Within GGA-PBEsol, substitutional Ni on the Ga site (site 2 of 6) in ordered Ga0.75Al0.25P0.75Sb0.25 (space group P3m1, #156) (1 out of 18) (remark: doubtful: the cell isn't fully relaxed) is found to have a substitution energy E_sub of -0.01 eV.
Substitutional Te on the Se site in Pd3 Se2 Tl2 (space group R-3m, #166) (1 out of 8) was studied in HSE, where its substitution energy E_sub equals 0.19 eV.
Within HSE, substitutional Ga on the Ge site (site 6 of 8) in ordered GeS0.125Se0.625Te0.25 (space group Pm, #6) (1 out of 16) (remark: doubtful: it includes the strain energy of another functional's geometry) is found to have a substitution energy E_sub of 0.24 eV.
Within PET-OMAD-S (machine-learned potential), Al substituting for Sn (next to 3 Ge and 1 Si) in Sn2Ge7Si7 (space group Pm) (1 in 4) is found to have a substitution energy E_sub of -0.02 eV.
Substitutional In on the Al site (site 2 of 2) in Al1 Ga2 N3 (space group Pm, #6) (1 out of 8) was studied in HSE (remark: doubtful: it includes the strain energy of another functional's geometry), where its substitution energy E_sub equals 3.51 eV.
Cl substituting for S (next to 1 Hg and 3 Zn) in HgZnSSe (space group Cm) (1 in 9) was studied in LDA (remark: doubtful: it includes the strain energy of another functional's geometry), where its substitution energy E_sub equals 0.63 eV.
Within SevenNet-0 (machine-learned potential), Pd substituting for Al in A15 Nb3Al (space group Pm-3n) (1 in 16) is found to have a substitution energy E_sub of 0.11 eV.
Within r²SCAN, Ta substituting for V in Hf2VN3 (space group P-3m1) (1 in 4) (remark: doubtful) is found to have a substitution energy E_sub of 0.04 eV.
Within BLYP, substitutional I on the Te site in Au1 Ir2 Te4 (space group Fd-3m, #227) (1 out of 32) (remark: doubtful: it includes the strain energy of another functional's geometry) is found to have a substitution energy E_sub of 0.58 eV.
Substitutional As on the P site (4-fold site) in Mg1 P4 (space group P-1, #2) (1 out of 24) was studied in r2SCAN+rVV10 (remark: doubtful: it includes the strain energy of another functional's geometry), where its substitution energy E_sub equals 0.24 eV.
Substitutional Y on the Ti site in D019 Ti3Al (1 out of 18) was studied in HSE (remark: doubtful: it includes the strain energy of another functional's geometry), where its substitution energy E_sub equals 1.43 eV.
Within vdW-DF2, Ge substituting for Mg (6-fold site) in Mg3Nb6O11 (space group P-3m1) (1 in 6) is found to have a substitution energy E_sub of 4.87 eV.